Ta5CN4 (No. 166), at a pressure of 4.5 GPa by r2SCAN meta-GGA => atomic volume 10.6 Å^3/atom
GaAl2C (P63/mmc) by MACE-MPA-0 (machine-learned potential) => E_f -0.02 eV/atom